DFT results

We ran r2SCAN+rVV10 on TlSrSeI (R3m, #160) and found that its electron DOS effective mass is 4.2 m₀, its conduction band effective density of states Nc at 300 K is 2.1e+20 cm⁻³, its energy difference between the first and second conduction bands is 0.59 eV, its hole mass is 0.70 m₀, its valence band DOS mass is 0.74 m₀ and its 300 K effective density of valence-band states NV is 1.6e+19 cm⁻³.
We ran DFT (r2SCAN) on CsCr3Se3 (P6_3/m, #176) and found that its dNN(Cr–Se) is 2.54 Å and its dNN(Cs–Se) is 3.74 Å.
We ran r2SCAN+rVV10 on LaAg2Sb2 (Cmcm, #63) and found that its occupation n_5d per La atom is 2.3, its band center ε_5d − EF of occupied La states is -2.65 eV, its occupation n_4f per La atom is 0.2, its band center ε_4f − EF of occupied La states is -1.61 eV, its occupation n_4d per Ag atom is 9.8 and its band center ε_4d − EF of occupied Ag states is -4.90 eV.
We ran r2SCAN + SOC on (NH4)2CO3·H2O (Pnma, #62) and found that its VB spin splitting is 0.00 meV, its linear-in-k valence-band spin-splitting parameter is 0.00 eV Å, its magnitude of the conduction-band spin splitting is 0.00 meV and its coefficient α of the linear-in-k spin splitting in the conduction band is 0.00 eV Å.
We ran r2SCAN+rVV10 on NbSeBr3 (P2/c, #13) and found that its CBM effective mass is 1.80 m₀.
We ran DFT (r2SCAN) on Sr2Rh5B2 (R-3m, #166) and found that its occupation n_4d per Rh atom is 8.4, its band center ε_4d − EF of occupied Rh states is -2.34 eV, its occupation n_2p per B atom is 2.4 and its band center ε_2p − EF of occupied B states is -4.08 eV.
We ran DFT (r2SCAN) on Ag2IrF6 (P4_2/mnm, #136) and found that its basal-plane hole effective mass is 13 m₀ and its effective hole mass along the crystallographic c axis is 1.9 m₀.
When La5Al2Sn5 (C2/m, #12) is calculated with DFT (r2SCAN), the ⟨ε2^inter⟩ (800–2500 nm) is 30.
When Th3P4-type Th3Sb4 is calculated with hybrid DFT (HSE06), the computed min. direct gap is 0.58 eV, the computed electronic band gap Eg with SOC included is 0.07 eV and the computed Eg^dir (with SOC) is 0.50 eV.
We ran DFT (r2SCAN) on Na3Mn2PuS6 (C2/m, #12) and found that its Mn spin moment magnitude (with SOC) is 4.08 μ_B, its Pu spin moment magnitude (with SOC) is 3.93 μ_B and its total spin magnetization with SOC is 12.84 μB per formula unit.
When SrIn4Ge2 (Cmmm, #65) is calculated with DFT (r2SCAN), the ρλ product along the least favorable axis is 17.4 ×10⁻¹⁶ Ω m².
We ran r2SCAN+U on NiV(BO3)2 (P-1, #2) and found that its energy separation to the next valence band of the same spin is 0.51 eV.
We ran r2SCAN+rVV10 on C24H28Nd2O26 (P-1) (remark: 4f levels left out) and found that its computed electronic band gap is 2.1 eV.
We ran DFT (r2SCAN) on MgAu6Zn5 (Cmmm, #65) and found that its occupation n_5d per Au atom is 9.8, its band center ε_5d − EF of occupied Au states is -5.14 eV, its occupation n_3d per Zn atom is 10 and its band center ε_3d − EF of occupied Zn states is -7.90 eV.
We ran DFT (r2SCAN) on TiIrZnGa (F-43m) and found that its E_above_hull is 88 meV per atom, its E_coh per atom is 4.60 eV/atom, its theoretical density is 10.86 g cm⁻³ and its E_form (SOC) is -0.566 eV/atom.
We ran DFT (r2SCAN) on SrPdPtP (Imm2, #44) and found that its ⟨ε2^inter⟩ (800–2500 nm) is 13.